tetragonal Mn2Ru3Pt2Ni3 in P4/mmm, tetragonal / PBEsol / shear sound speed (polycrystalline) 2.999 km s⁻¹ / ΘD (elastic) 426.2 K